Computed values

Within HSE06-D3(BJ) on r2SCAN+rVV10 geometries, an antiparallel bilayer of CdI2-type CaCl2 sliding from AbC AcB to AbC BaC stacking (sites lettered from the bottom, anions in capitals) (remark: not checked against measurements) is found to have a change in electrostatic potential difference across the slab (vacuum above minus vacuum below) of 134.9 mV and a switchable P_2D (half the absolute change in vertical dipole per area) of 0.597 pC/m.